Computed values

compound; case; theory; remark; ΔE_seg of the lowest-energy segregation site vs. the most stable bulk W site (negative = favourable) [eV]
B impurity at the bcc W Σ9 (114)[1-10] symmetric tilt GB; 1.17 solute atoms/nm²; r2SCAN; this method missed its lab check; -4.23